Computed values

When the reaction CH2CHCHCH* → CH2CHCHC* + H* on Ru(10-11) is calculated with r2SCAN+rVV10//rev-vdW-DF2 (remark: the same calculation in rev-vdW-DF2 missed its lab check), the activation barrier from the adsorbed reactant is 0.22 eV. We ran rev-vdW-DF2 on CH3CH2CH2CH* dissociation to CH3CH2CH2C* + H* over Si-terminated HfSi(210) (lattice constants b < c < a) (remark: this method missed its lab check) and found that its activation barrier from the adsorbed reactant is 1.11 eV.